Simulation summary

MgGePAs (space group #160)
functional: DFT-PBEsol
lattice constant a: 4.018 Å
lattice constant c: 20.32 Å
density: 3.557 g/cm³
mean distance to the nearest neighbour: 2.423 Å
shortest distance between two atoms: 2.349 Å

(10-10) In<sub>6</sub>SbAs<sub>2</sub>P<sub>3</sub> surface (space group #157), 13.0 Å thin film
functional: DFT-HSE06
ionization energy: 5.30 eV

AgLi<sub>4</sub>Cl<sub>5</sub> (space group #166), substitutional Hg impurity at the Li site (site 2 of 2), on 1 of 12 sublattice sites
functional: PBE+D3
remark: doubtful
net spin moment of the cell: 0.123 μB
largest spin moment on one atom: 0.042 μB

TiHfSi<sub>4</sub> (space group #22), neutral C at an interstitial site, pure-element reservoirs, 36-atom supercell
functional: DFT-PBE
remark: doubtful: it includes the strain energy of another functional's geometry
formation energy: 2.08 eV

ZrSe2 (space group Pca21), Hf substituting for Zr, 1 in 8
functional: r²SCAN+rVV10
computed widest gap near the Fermi level: 0.798 eV
computed gap between filled and empty levels: 0.798 eV
lab value: undoped ZrSe2 (C6 (CdI2 type), P-3m1): optical gap = 1.2 eV (298 K)

Ag3CuAu2In2 (space group Pmm2)
functional: PET-OMat-S (machine-learned potential)
formation energy: 0.03 eV per atom

(100) SnSiO<sub>4</sub> surface (space group #31), 8.9 Å thin film
functional: DFT (LDA)
remark: doubtful: it includes the strain energy of another functional's geometry
surface energy: 1.83 J/m²

LiBC (space group #194)
functional: DFT-PBEsol
computed band gap: 0.76 eV

TiNbAl6 (space group Cmmm), Sn substituting for Al (site 2 of 3), 16.7% Sn
functional: DFT-r2SCAN
density of states within about 0.4 eV of the Fermi level: 0.231 states/eV per atom

(110) B2 InRh surface, 13.5 Å thin film
functional: MACE-MPA-0 (machine-learned potential)
surface energy: 1.08 J/m²

SnSi (space group Pmma)
functional: PW91
density of states within about 0.2 eV of the Fermi level: 0.148 states/eV per atom

ZrN (space group #194), substitutional C impurity at the N site, on 1 of 18 sublattice sites
functional: DFT-PBEsol
remark: doubtful: it includes the strain energy of another functional's geometry
substitution energy: 2.56 eV

(100) TiHfN surface (space group #65), 7.0 Å thin film
functional: revPBE
density of states within about 0.2 eV of the Fermi level: 0.707 states/eV per atom

(001) orthorhombic CaCl<sub>2</sub> surface (space group #58), 6.2 Å thin film
functional: DFT-PBEsol
computed smallest direct gap: 4.879 eV
lab value: bulk CaCl2 (Pnnm): band gap = 10.5 eV (single crystal, XPS and quantum yield)

Ni<sub>20</sub>B<sub>6</sub>Sn<sub>3</sub> (space group #225), neutral B vacancy, pure-element reservoirs, 29-atom supercell
functional: MACE-MPA-0 (machine-learned potential)
formation energy: 1.82 eV

Ru<sub>2</sub>WNb<sub>2</sub>Ta (space group #99), substitutional Bi impurity at the Ta site, on 1 of 4 sublattice sites
functional: DFT-r2SCAN
density of states within about 0.4 eV of the Fermi level: 0.799 states/eV per atom